{"formula": "trigonal NiZn2Al6", "sg": "P31m", "case": "neutral V(Al) defect (4-fold site), 27-atom supercell, referenced to the pure elements", "xc": "DFT (r2SCAN)", "ΔE_f [eV]": 1.14}
{"formula": "hexagonal SrAgSi", "sg": "P63/mmc", "case": "neutral V(Ag) defect, 24-atom supercell, referenced to the pure elements", "xc": "r2SCAN+rVV10+SOC", "remark": "doubtful: it includes the strain energy of another functional's geometry", "ΔE_f [eV]": 1.44}
{"formula": "hexagonal Hf3ZrNb2N6", "sg": "P-6m2", "case": "neutral Nb(Hf) defect (site 2 of 2), 48-atom supercell, referenced to the pure elements", "xc": "r2SCAN+SOC", "ΔE_f [eV]": 1.29}
{"formula": "tetragonal CaZn4Si3", "sg": "P4/mmm", "case": "neutral V(Zn) defect, 32-atom supercell, referenced to the pure elements", "xc": "r2SCAN+rVV10", "ΔE_f [eV]": 0.44}
{"formula": "rhombohedral RbLi2YCl6", "sg": "R-3", "case": "neutral Y(i) defect, 40-atom supercell, referenced to the pure elements", "xc": "DFT-PBEsol", "ΔE_f [eV]": 2.22}
{"formula": "4H-GeC", "sg": "P63mc", "case": "neutral V(Ge) defect (site 1 of 2), 32-atom simulation cell, Ge-rich chemical potentials", "xc": "DFT (r2SCAN)", "ΔE_f [eV]": 6.28}
{"formula": "monoclinic Ti7CN6", "sg": "C2/m", "case": "neutral V(Ti) defect (site 4 of 4), 42-atom supercell, referenced to the pure elements", "xc": "DFT-PBEsol", "ΔE_f [eV]": 3.68}
{"formula": "Cd4S3Se", "sg": "P-4m2", "case": "neutral Se vacancy, 32-atom cell, from the pure elements", "xc": "optB86b-vdW", "remark": "doubtful: it includes the strain energy of another functional's geometry", "ΔE_f [eV]": 2.50}
{"formula": "Mg2Sc6C", "sg": "Fm-3m", "case": "neutral Sc vacancy, 36-atom cell, from the pure elements", "xc": "hybrid DFT (HSE06)", "remark": "doubtful: it includes the strain energy of another functional's geometry", "ΔE_f [eV]": 2.33}
{"formula": "monoclinic Cd5ZnS4Se2", "sg": "Cm", "case": "neutral V(Cd) defect (site 4 of 5), 24-atom supercell, referenced to the pure elements", "xc": "vdW-DF2", "remark": "doubtful: it includes the strain energy of another functional's geometry", "ΔE_f [eV]": 2.83}
{"formula": "cubic WFe4Al", "sg": "F-43m", "case": "neutral Al(W) defect, 24-atom supercell, referenced to the pure elements", "xc": "SCAN", "remark": "doubtful: it includes the strain energy of another functional's geometry", "ΔE_f [eV]": -1.07}
{"formula": "orthorhombic Nb5B2As", "sg": "Fmmm", "case": "neutral V(As) defect, 32-atom supercell, referenced to the pure elements", "xc": "DFT-PBEsol", "ΔE_f [eV]": 5.33}
{"formula": "rhombohedral V2CS", "sg": "R-3m", "case": "neutral v(V) defect, 28-atom supercell, referenced to the pure elements", "xc": "MACE-MPA-0 (machine-learned potential)", "ΔE_f [eV]": 2.47}
{"formula": "orthorhombic MoPd5", "sg": "Cmmm", "case": "neutral V(Mo) defect, 36-atom simulation cell, Mo-rich chemical potentials", "xc": "r2SCAN+D3(BJ)-ATM", "ΔE_f [eV]": 1.07}
{"formula": "monoclinic Ga2B5N6As", "sg": "Cm", "case": "neutral V(N) defect (site 4 of 6), 42-atom supercell, referenced to the pure elements", "xc": "hybrid DFT (HSE06)", "remark": "doubtful: it includes the strain energy of another functional's geometry", "ΔE_f [eV]": 2.90}
{"formula": "orthorhombic Cs4ClI3", "sg": "Cmmm", "case": "neutral I(i) defect, 32-atom supercell, referenced to the pure elements", "xc": "GAM", "remark": "doubtful: it includes the strain energy of another functional's geometry", "ΔE_f [eV]": 0.64}
{"formula": "La5As4Bi", "sg": "R-3m", "case": "neutral La vacancy (site 2 of 3), 40-atom cell, from the pure elements", "xc": "r2SCAN+SOC", "remark": "doubtful: it includes the strain energy of another functional's geometry", "ΔE_f [eV]": 5.56}
{"formula": "La2Pt3InGe4", "sg": "P-4m2", "case": "neutral Ge vacancy (site 3 of 3), 30-atom cell, from the pure elements", "xc": "rev-vdW-DF2", "remark": "doubtful: it includes the strain energy of another functional's geometry", "ΔE_f [eV]": 0.86}
{"formula": "C15 LuRh2", "sg": "Fd-3m", "case": "neutral Lu(Rh) defect, 24-atom simulation cell, Lu-rich chemical potentials", "xc": "hybrid DFT (HSE06)", "remark": "doubtful: it includes the strain energy of another functional's geometry", "ΔE_f [eV]": 0.14}
{"formula": "Ag15InSn4", "sg": "P4/mmm", "case": "neutral Sn vacancy (site 1 of 2), 40-atom cell, from the pure elements", "xc": "DFT (r2SCAN)", "ΔE_f [eV]": 0.48}
{"formula": "tetragonal Hf3TiC2N2", "sg": "P4/mmm", "case": "neutral V(C) defect (next to 6 Hf), 32-atom supercell, referenced to the pure elements", "xc": "DFT-PBEsol", "ΔE_f [eV]": 1.72}
{"formula": "tetragonal Cu2ZnI4", "sg": "P-42m", "case": "neutral Cu(i) defect, 28-atom supercell, referenced to the pure elements", "xc": "DFT (r2SCAN)", "ΔE_f [eV]": 2.28}
{"formula": "rhombohedral SrY4Se5", "sg": "R-3m", "case": "neutral V(Y) defect (site 1 of 2), 30-atom supercell, referenced to the pure elements", "xc": "rev-vdW-DF2", "remark": "doubtful: it includes the strain energy of another functional's geometry", "ΔE_f [eV]": 0.92}
{"formula": "TaIr3Al2", "sg": "P4/mmm", "case": "neutral Ta vacancy, 24-atom cell, from the pure elements", "xc": "MACE-MPA-0 (machine-learned potential)", "ΔE_f [eV]": 3.12}